DFT results

The initial uptake of MoCl5 with no inhibitor on Mo(110) (bare) against a-Si3N4 terminated by NH2 at 4.3 per nm² and NH at 4.3 per nm² (partial pressure of the precursor: 10 Pa) was studied in transition-state theory on optB88-vdW//r²SCAN+rVV10 (no better than guessing on published processes) (remark: r2SCAN+rVV10 missed its lab check on sticking probabilities; first steps on ideal surfaces, not a film's selectivity; one patch of a glass that a learned potential made; the slab has a lower form; this approach missed its lab check on selectivity; uptake on Mo(110) may be too high; uptake on Si3N4 may be too high), where its orders of magnitude by which uptake on Mo(110) is faster than on Si3N4 at 250 °C equals 0.0, its orders of magnitude by which uptake on Mo(110) is faster than on Si3N4 at 400 °C equals 0.0 and its orders of magnitude by which uptake on Mo(110) is faster than on Si3N4 at 550 °C equals 0.4.